With r2SCAN+SOC + Boltzmann transport with a constant relaxation time, we obtain for hafnium silicon telluride (P4/nmm) (at the r2SCAN equilibrium geometry) (remark: the same calculation in r2SCAN missed its lab check on Hall coefficients for a constant mean free path; without dispersion, so weakly bound layers or chains may lie too far apart; so anisotropic that a polycrystal's value can lie far from the mean) an ordinary weak-field Hall coefficient at 295 K (negative if electron-like) (field along a) of -1.89 ×10⁻¹⁰ m³/C, an ordinary weak-field Hall coefficient at 295 K (negative if electron-like) (field along c) of 1.10 ×10⁻¹⁰ m³/C and an ordinary weak-field Hall coefficient at 295 K (negative if electron-like) (averaged over directions) of -0.895 ×10⁻¹⁰ m³/C.